[optB88-vdW//rev-vdW-DF2] splitting of chemisorbed SiH2OH into adsorbed SiHOH and a hydrogen adatom on Si-terminated WSi2(112) with the tetragonal structure (remark: not checked against measurements): reaction energy at infinite separation of the adsorbed species = -0.30 eV
[ωB97M-V//ωB97X-D3(BJ)] the gas-phase protolysis Al(C2H5)3 + CH3OH → Al(C2H5)2(CH3O) + C2H6: transmission coefficient κ (Eckart tunneling, highest TS, 100 °C) = 1, transmission coefficient κ (Eckart tunneling, highest TS, 200 °C) = 1, transmission coefficient κ (Eckart tunneling, highest TS, 300 °C) = 1, transmission coefficient κ (Eckart tunneling, highest TS, 400 °C) = 1
[CCSD(T)//ωB97X-D3(BJ)] the gas-phase ion-pair formation e⁻ + In(OH)2 → In(OH)⁺ + OH⁻ + e⁻ (remark: not checked against measurements): thermodynamic threshold energy at 0 K = 9.09 eV
[rev-vdW-DF2//r2SCAN+rVV10] amorphous Al2O3 with 7.2×10¹⁴ F atoms/cm², ligand transfer F* + AlH(CH3)2 → H* + AlF(CH3)2, which hands H to a top Al atom (originally bonded to 2 O and 2 F), A = 1.11 nm² per surface cell (remark: r2SCAN+rVV10 missed its lab check on barriers; no saddle was found; one patch of a glass that a learned potential made; the barrier may be largely the molecule's release from another site; the surface is metastable, as it has a lower form): E_a from the adsorbed state = 1.34 eV
[RPBE on rescaled PBEsol geometries] titanium nitride [Fm-3m], crystal surface cut parallel to the (7 -1 1) plane, off-axis (100), non-reconstructed, step termination of second-lowest PBEsol energy at midpoint μ, min. coordination 3 at Ti, N deficiency of 0.5 atoms/period after accounting for bulk and terraces (remark: not checked against measurements): workfunction = 3.04 eV
[DFT (r2SCAN)] tetragonal (P42/nmc) Hf0.5Zr0.5O2 with Gd on 3.12% of the cation sites and F on 1.56% of the anion sites, stress-free, one quasi-random Zr16Hf15GdO63F cell (remark: the same calculation in r2SCAN+rVV10 missed its lab check): total energy relative to the ferroelectric orthorhombic phase (Pca21) = 54.2 meV per formula unit
[PBEsol on r2SCAN+rVV10 geometries] perovskite SrHfO3 with 1 Y for Hf and 1 Ta for Hf in 8 formula units, lowest arrangement found, stress-free, space group P-1, pseudocubic axes a ≤ b ≤ c (remark: this method missed its lab check): ε_∞ along a = 4.44, bb component of the electronic dielectric tensor = 4.46, optical dielectric constant along the c axis = 4.47
[r2SCAN molecular dynamics] α-quartz SiO2(0001) with 9.7 F per nm², recoil ejection of F from the surface, kick along the outward normal to the F atom, which has 1 F-Si bond to the surface and is outermost, 1.44 nm² cell at 0 K (remark: not checked against measurements; from the kinematics of one elastic head-on hit from behind, so not a sputtering threshold): lowest helium-ion bombardment energy capable of producing the threshold recoil = 14.7 eV, lowest neon-ion bombardment energy capable of producing the threshold recoil = 8.49 eV, lowest argon-ion bombardment energy capable of producing the threshold recoil = 9.71 eV, lowest krypton-ion bombardment energy capable of producing the threshold recoil = 14.1 eV, lowest xenon-ion bombardment energy capable of producing the threshold recoil = 19.2 eV, knock-on threshold (incident electron energy) = 68.8 keV
[DFT-PBEsol] (2×1)-reconstructed Si(100) surface with each dimer atom capped by a single H, band of the bend of CH bonded to two C and Ru (the 5th highest in wavenumber of 6 such; 2 modes per cell) at the reacting site after the step Si-H* + RuCp2 → Si-Ru(C5H5)* + CpH, A_cell = 1.2 nm² (remark: not checked against measurements; the product may have lower forms): infrared intensity per cell for polarization perpendicular to the surface = 0.1 km/mol
[LDA + Kubo-Greenwood on PBEsol geometries] intermetallic HfAl [Cmcm], randomly distributed Al_Hf substitutional defects, 6.2 defects per 100 lattice sites, i.e. 12% of the Hf sublattice, static lattice, directionally averaged (remark: not checked against measurements): ρ_res = 122 uOhm cm, residual resistivity per unit defect concentration = 20 μΩ cm per % of sites
[r2SCAN+rVV10] Si0.5Ge0.5(100)(2×1) with one H per dimer atom, after H-to-Cl exchange of 4.9 H/nm², A = 1.23 nm² per surface cell (remark: one random arrangement of the alloy; this method missed its lab check on level shifts): vacuum level shift relative to the unmodified surface, referenced to the electrostatic potential deep in the slab = 1.04 eV
[PBE0-D3(BJ)//ωB97X-D3(BJ)] the gas-phase dissociative electron attachment e⁻ + Ir(iPr-amd) → Ir + iPr-amd⁻, iPr-amd: N,N'-diisopropylacetamidinato (remark: not checked against measurements; includes a large, rough spin-orbit shift): thermodynamic threshold energy at 0 K = 1.30 eV